Computed values

the AsBr₂Pb₂Rb (11-20) surface [P-6m2, No. 187] (8.6 Å film) was studied in DFT-r2SCAN, where its ionization energy equals 4.21 eV.